tetragonal Fe$_{3}$Mn$_{2}$Si [P4mm, no. 99] / r2SCAN meta-GGA / work of adhesion W$_{ad}$ on Zn(0001) (r2SCAN): 2.37 J m-2